Simulation summary

HSE06 gives the (Be_C–B_C) defect complex in diamond (C) (lowest formation energy configuration for each q) a (0/−) level relative to the valence band maximum of 0.69 eV, a pressure dependence of the (0/-1) level above E_V, d(E_T − E_V)/dP of -2 meV/GPa and a pressure coefficient of the depth of the (0/-1) charge transition level below the conduction band edge of 7 meV/GPa.

HSE06 predicts that the W_Zr defect in monoclinic O₂Zr (P2₁/c) (charge -1, spin 3/2, about C1 symmetry, nucleus: O with 2 Zr at 2.00 to 2.15 Å and 1 W at 2.03 Å, 2.03 Å from the atom with the most spin) has a ¹⁷O A_iso of 1.21 MHz, a uniaxial hyperfine constant b of the oxygen-17 nucleus (A∥ = a + 2b) of 1.58 MHz, a ¹⁷O C_Q of -1.39 MHz, an EFG asymmetry parameter η of 0.52, a net spin within the atom's Voronoi cell of 0.103 electrons and a PAW-sphere s spin population of the atom of -0.001 electrons.

r2SCAN on r2SCAN+rVV10 geometries gives a surface Hf atom (bonded to 4 F and O, and to 2 N of the adsorbate; 0.3 Å above the adsorbate-free surface's top heavy atom) beside intact adsorbed Sn(NMe2)4 on fluorinated monoclinic HfO2(-111), with 18.3 F per nm² (coverage 0.76 per nm²) (remark: the surface is metastable, as it has a lower form; a bond of the surface opens; less sure, as electrons probably drifted into a level that the hole pulls down) a net Bader charge of the core-ionized hafnium atom, core-hole charge included of 2.78 e.

r2SCAN+rVV10 gives a shorted capacitor of tetragonal (P4mm) PbZr0.5Ti0.5O3 (001) between TiN(001) electrodes (17 cation planes thick, ending in PbO, ordered alloy, rock-salt TiN strained to fit the film, abrupt single-domain model, planes counted from the interface that the polarization points away from) (remark: not checked against measurements; the electrode is strained by up to 5.5%) a mean Bader charge per cation in cation plane 7 of 1.40 e, a mean Bader charge per cation in cation plane 8 of 2.45 e, a mean Bader charge per cation in cation plane 9 of 1.40 e, a mean Bader charge per cation in cation plane 10 of 2.45 e, a mean Bader charge per cation in cation plane 11 of 1.40 e and a mean Bader charge per cation in cation plane 12 of 2.45 e.

r2SCAN+rVV10 predicts that a single Os adatom on bare AlN(10-10) (remark: functionals disagree on its spin) has a nearest-neighbour distance to N at the preferred adsorption site of 2.08 angstrom, a height h at the preferred adsorption site, above the top atom of the clean surface of 1.40 angstrom, a net atomic charge from Bader analysis at the most stable site of -0.44 e and an abs(m_s) of the adatom from Hirshfeld partitioning, lowest-energy adsorption site of 0.00 μB.

LAK on r2SCAN geometries gives an O atom (bonded to 1 In, 1 Ga and 1 Zn at 1.83 to 2.14 Å) in amorphous In-Ga-Zn-O (In:Ga:Zn = 1:2:1) (undefected host, quenched structure no. 5) (remark: such values missed their lab check; a learned potential made the glass) a ¹⁷O QCC (C_Q) of 2.65 MHz.

LAK on r2SCAN geometries gives an O atom (bonded to 3 Ga; 3.04 Å from the defect) at interstitial H (charge +1; as a hydroxyl; nearest metals Ga at 2.3 Å, Ga at 2.3 Å, Ga at 2.5 Å, Ga at 3.3 Å and Ga at 3.3 Å) in amorphous Ga-Zn oxide (Ga:Zn = 5:1) (remark: such values missed their lab check; a learned potential made the glass) a ¹⁷O QCC (C_Q) of 4.90 MHz.

HSE06 at r2SCAN's lattice gives the (Hᵢ–V_As) defect complex in cubic AsB (F4̄3m) (charge +1, C3v symmetry, local vibrational mode: the 3rd highest of 3 found about its light atoms, mostly of atoms other than the defect's H, in a phonon gap) (remark: its lab check passed, but had no case like this) an ω_harm (64-site cell, 1 k-point) of 505 cm-1.

TASK gives Si on Al's site near the interface of amorphous Al2O3 on amorphous InGa3Zn2O8 (0.3 Å into the amorphous InGa3Zn2O8 from interface 1, at a site bonded to 5 O) (remark: one site in one model; shallow levels aren't counted) a stable charge state across the a-InGa₃Zn₂O₈ band gap of 1 e.

r²SCAN predicts that the (V_Ge–P_Ge) defect complex in alpha-quartz GeO₂ (charge -1, C1 symmetry, local vibrational mode: the 4th highest of 6 found about its light atoms, in a phonon gap) (remark: its lab check passed, but had no case like this; further local modes may be missing; may lie within the host's longitudinal optical band) has a harmonic vibrational wavenumber of 646 cm-1.

r2SCAN on r2SCAN+rVV10 geometries predicts that a surface O atom (bonded to H and Si, and to Mo of the adsorbate; donating an H bond to O; 0.3 Å below the adsorbate-free surface's top heavy atom) beside intact adsorbed MoCl5 on silanol-terminated SiO₂ (α-cristobalite, (101) face) with 4.9 single ≡Si–OH sites per nm² (areal coverage of 0.61 per square nanometer) has an O Bader charge (ground state) of -1.48 e and a net Bader charge of the core-ionized oxygen atom, core-hole charge included of -0.94 e.

rev-vdW-DF2 predicts that the reaction Al(CH3CH(CH2)CH3)(EtCp)* → Al(EtCp)* + CH3CH(CH2)CH3* on Al-terminated Ni2Al3(10-11) (remark: this method missed its lab check; an adsorbate's ring lies on the surface, and has nearly left its metal) has an E_a from the adsorbed reactant of 0.58 eV.

HSE06 on r2SCAN geometries gives an O atom (bonded to 2 In, 1 Ga and 1 Zn; 3.22 Å from the defect) at an O vacancy holding one H (charge +1; as H on metal; the missing O was bonded to 3 In and 1 Zn; nearest metals In at 2.1 Å, In at 2.2 Å, Zn at 2.6 Å, In at 2.7 Å and Zn at 2.9 Å) in amorphous In-Ga-Zn-O (In:Ga:Zn = 3:1:1) (remark: such values missed their lab check; a learned potential made the glass) a ¹⁷O QCC (C_Q) of -2.16 MHz.

r²SCAN gives a Ga dangling bond (backed by three N) after H addition, near the interface of SiO₂ on the polar faces of GaN (interface 1 (SiO₂ on Ga-polar GaN(0001)), 0.6 Å into the GaN) (remark: one site in one model; a lower structure may be missing; not checked against measurements) a ΔE(passivation) with H₂ molecules as the source or sink of atoms, for ε_F at midgap in GaN (negative values exothermic) of 0.05 eV.

r2SCAN with half a core hole predicts that an O atom (of a hydroxyl; neighbours Zn at 2.01 Å (which has 4 O), Zn at 2.04 Å (4 O), Zn at 2.05 Å (4 O); H at 0.969 Å; 0.97 Å from the defect) at interstitial H (charge +1; as a hydroxyl; nearest metals Zn at 2.4 Å, Zn at 2.5 Å, Zn at 2.6 Å, Zn at 3.2 Å and Zn at 3.2 Å) in amorphous oxide of Ga and Zn in the atomic ratio 1:2 (remark: such values missed their lab check; a learned potential made the glass) has a defect-induced shift of the same atom's O K-edge onset of 2.45 eV and an E_centroid(with defect) − E_centroid(without defect) for the same atom's O K-edge absorption of 1.41 eV.

PBEsol on HSE06 geometries predicts that the (V_N–O_N) defect complex in BN (F4̄3m) (charge +1, spin 1/2, about Cs symmetry, nucleus: B with 4 N at 1.54 to 1.57 Å, 3.92 Å from the atom with the most spin, mean of 2 alike) (remark: this charge is never the stable one) has an isotropic ¹¹B hyperfine coupling constant of 6.47 MHz, an axial part b of the boron-11 hyperfine tensor (where A∥ = a + 2b) of 1.37 MHz, an e²qQ/h for ¹¹B of -0.06 MHz and a net spin within the atom's Voronoi cell of 0.010 electrons.